Task: estimate the rev-vdW-DF2 result for ZnAs2Te (space group R3m, rhombohedral).
Answer: direction-averaged hole mass m_h (harmonic mean) 0.229 mₑ

Task: estimate the DFT-LDA result for Cu4TeSeS6 (space group P1, triclinic).
Answer: direction-averaged hole mass m_h (harmonic mean) 2.599 mₑ

Q: What does DFT (PBEsol) give for AuGaCl4 (space group I-4) (remark: doubtful)?
A: The direction-averaged hole mass m_h (harmonic mean) is 4.362 mₑ.

Q: What does DFT (PBEsol) give for K2InYI6 (space group R3)?
A: The direction-averaged hole mass m_h (harmonic mean) is 0.952 mₑ.

Task: estimate the r2SCAN+D3(BJ) result for C8H18N2O4 (space group C2/m, monoclinic) (pressure: 4 GPa) (remark: doubtful).
Answer: direction-averaged hole mass m_h (harmonic mean) 1.845 mₑ

Q: What does r2SCAN meta-GGA give for Ge6SnSi3C6 (space group Pm)?
A: The direction-averaged hole mass m_h (harmonic mean) is 0.412 mₑ.

Task: estimate the HSE06 hybrid DFT result for Mg3MoN4 (space group Pmn21, orthorhombic) ((010) in-plane biaxial strain of +1.5%) (remark: doubtful).
Answer: direction-averaged hole mass m_h (harmonic mean) 1.581 mₑ

Task: estimate the LAK result for WO3 (space group P-421m, tetragonal) (uniaxial strain ∥ [001]: -1.6%) (remark: doubtful).
Answer: direction-averaged hole mass m_h (harmonic mean) 1.712 mₑ

Q: What does DFT-LDA give for Si2SSe3 (space group C2/m, monoclinic) (C2/m chemical order, 50% hetero-pairs) (remark: doubtful)?
A: The direction-averaged hole mass m_h (harmonic mean) is 1.734 mₑ.

Task: estimate the DFT-LDA result for SbCl5 (space group P21/c) (at 4 GPa) (remark: doubtful).
Answer: direction-averaged hole mass m_h (harmonic mean) 3.439 mₑ

Task: estimate the r2SCAN meta-GGA result for Ca3HfSnO7 (space group I4mm).
Answer: direction-averaged hole mass m_h (harmonic mean) 1.302 mₑ

Task: estimate the vdW-DF-cx result for NaS (space group Cmce, orthorhombic) ([100], [010] shear strain component = +0.75%).
Answer: direction-averaged hole mass m_h (harmonic mean) 1.546 mₑ

Q: What does DFT (PBEsol) give for K2Au2TiSe4 (space group C222, orthorhombic)?
A: The direction-averaged hole mass m_h (harmonic mean) is 0.548 mₑ and the median photon energy hν for optical transitions is 3.659 eV.

Q: What does DFT (PBEsol) give for InNiF3 (space group Pm-3m, cubic)?
A: The direction-averaged hole mass m_h (harmonic mean) is 1.456 mₑ and the maximum site-projected spin moment is 1.528 μ_B.

Q: What does WC give for CaAgTeF (space group P4/nmm, tetragonal) (remark: doubtful)?
A: The direction-averaged hole mass m_h (harmonic mean) is 0.414 mₑ.

Task: estimate the DFT-LDA result for C9H4Cl3IO (space group P-1, triclinic).
Answer: direction-averaged hole mass m_h (harmonic mean) 2.497 mₑ

Task: estimate the DFT-LDA result for an ultrathin sheet of HfSn2S6 (biaxially strained in plane by +4.8%) (remark: doubtful).
Answer: direction-averaged hole mass m_h (harmonic mean) 1.376 mₑ

Q: What does r2SCAN+D3(BJ) give for Ge3SeS5 (space group R3, rhombohedral)?
A: The direction-averaged hole mass m_h (harmonic mean) is 0.483 mₑ.

Task: estimate the r2SCAN meta-GGA result for CsGeTaS5 (space group P-1) (+3.6% biaxial strain in the (001) plane) (remark: doubtful).
Answer: direction-averaged hole mass m_h (harmonic mean) 2.776 mₑ

Task: estimate the r2SCAN meta-GGA result for CsBiF4 (space group C2, monoclinic) (remark: doubtful).
Answer: direction-averaged hole mass m_h (harmonic mean) 2.412 mₑ

Q: What does r2SCAN+D3(BJ) give for dry ice (CO2) (pressure: 2 GPa) (remark: doubtful)?
A: The direction-averaged hole mass m_h (harmonic mean) is 3.661 mₑ.

Q: What does rVV10 give for tellurobismuthite (Bi2Te3) (+2.4% [0001] uniaxial strain, lateral dimensions fixed)?
A: The direction-averaged hole mass m_h (harmonic mean) is 0.128 mₑ, the elastic strain energy is 2.520 meV per atom and the axial stress under uniaxial loading (tensile positive) is 0.872 GPa.
In experiments on unstrained Bi2Te3 (R-3m), the hole mass is 0.21 m_e (300 K).

Q: What does r2SCAN meta-GGA give for MgHgSi2P4 (space group I-4)?
A: The direction-averaged hole mass m_h (harmonic mean) is 0.386 mₑ.

Task: estimate the r2SCAN meta-GGA result for Bi2TeO6 (space group Cmce, orthorhombic).
Answer: direction-averaged hole mass m_h (harmonic mean) 2.716 mₑ and median photon energy hν for optical transitions 7.382 eV